* defect chalcopyrite CdGa2Se4, (1 0 0) surface plane, terminated by Se over Se and CdGa2, from the bulk band edges: hybrid DFT (HSE06) ionization energy 7.08 eV
* alpha-LaS2, (1 0 0) surface plane, terminated by S over La, from the bulk band edges: hybrid DFT (HSE06) ionization energy 5.98 eV
* orthorhombic SrCu2O3 (No. 65), (1 1 0) surface plane, terminated by half a layer of O over Cu, O and Sr, from the bulk band edges: DFT (r2SCAN) ionization energy 5.62 eV
* chalcopyrite CuGaSe2 (I-42d), (102) surface, ending in CuGaSe2 over CuGaSe2, from the bulk band edges: hybrid DFT (HSE06) ionization energy 5.59 eV
* monoclinic Mg5ZnO6 (No. 12), (1 1 1) surface plane, terminated by Mg2O2 over MgZnO2, from the bulk band edges: DFT (r2SCAN) ionization energy 5.23 eV
* LiH2PO3 (Pna21), (100) surface, ending in O over Li, from the bulk band edges: hybrid DFT (HSE06) ionization energy 8.33 eV
* Ag2Mo2O7 (P-1), (010) surface, ending in O over O and Ag, from the bulk band edges: DFT (r2SCAN) ionization energy 7.30 eV
* monoclinic Ba2Bi2O2Se3 (No. 12), (0 0 1) surface plane, terminated by half a layer of Se over Bi, Se and O, from the bulk band edges: r²SCAN+rVV10 ionization energy 5.14 eV
* BaMoO4 (I41/amd), (101) surface, ending in Ba over 2 O, from the bulk band edges: DFT (r2SCAN) ionization energy 5.86 eV
* cubic AlMo4S8 (No. 216), (3 1 1) surface plane, terminated by Mo (out of AlMo) over 2 S and Mo, from the bulk band edges: DFT (r2SCAN) ionization energy 4.15 eV
* monoclinic SrNb2O6 (No. 12), (0 1 0) surface plane, terminated by SrNb2O6 over SrNb2O6, from the bulk band edges: DFT (r2SCAN) ionization energy 7.00 eV
* orthorhombic Bi2O2(SeO4) (No. 68), (1 1 0) surface plane, terminated by O over Bi, from the bulk band edges: DFT (r2SCAN) ionization energy 6.83 eV
* orthorhombic ordered Mg0.5Zn0.5S (No. 26), (1 1 0) surface plane, terminated by MgZnS2 over MgZnS2, from the bulk band edges: DFT (r2SCAN) ionization energy 6.51 eV
* monoclinic RbMnP2O7 (No. 14), (1 0 0) surface plane, terminated by O over PO and 2 O, from the bulk band edges: r²SCAN+U ionization energy 9.04 eV
* monoclinic Na6(PO4)2·H2O (No. 15), (1 1 0) surface plane, terminated by half a layer of O over half a layer of O and H, from the bulk band edges: hybrid DFT (HSE06) ionization energy 7.33 eV
* monoclinic BaMg2Si2O7 (No. 15), (1 1 -2) surface plane, terminated by Ba (out of BaO) over Ba, O (out of BaO) and 4 O, from the bulk band edges: DFT (r2SCAN) ionization energy 5.88 eV
* BiGaTeO6 (P312), (11-20) surface, ending in 2 O over O, from the bulk band edges: DFT (r2SCAN) ionization energy 7.08 eV
* monoclinic K2SmP2S7 (No. 5), (0 0 1) surface plane, terminated by K over S, from the bulk band edges: r²SCAN+rVV10 (remark: 4f levels left out) ionization energy 5.02 eV
* wurtzite CuI (P63mc), (11-20) surface, ending in CuI over CuI, from the bulk band edges: r²SCAN+rVV10 ionization energy 4.75 eV [experiment: CuI (F-43m): ionisation energy = 5.2 eV]
* PbTiO3 (P21/m), (100) surface, ending in Pb over O, from the bulk band edges: DFT (r2SCAN) ionization energy 5.29 eV [experiment: PbTiO3 (P4mm): ionisation energy = 6.9 eV (valence band maximum relative to vacuum)]
* rhombohedral ZnPdF6 (No. 148), (01-12) surface plane, terminated by F over 2 F, from the bulk band edges: DFT (r2SCAN) ionization energy 9.69 eV
* monoclinic Ca6Se5S (No. 12), (1 3 1) surface plane, terminated by Ca6Se5S over Ca6Se5S, from the bulk band edges: hybrid DFT (HSE06) ionization energy 5.21 eV
* Bi2(SeO3)2(SeO4) (C2/c), (100) surface, ending in O over O and Bi, from the bulk band edges: DFT (r2SCAN) ionization energy 7.35 eV
* cubic NaPrTe2 (No. 227), (2 1 1) surface plane, terminated by half a layer of NaPrTe2 over NaPrTe2, from the bulk band edges: hybrid DFT (HSE06) (remark: 4f levels left out) ionization energy 5.12 eV